r2SCAN gives CoIr2Ni2OsPt3Rh in P4mm, no. 99 a volume of 14 Å³ per atom.

r2SCAN gives ordered ZrGe0.5Si1.5 in Pmma, no. 51 a volume of 17 Å³ per atom.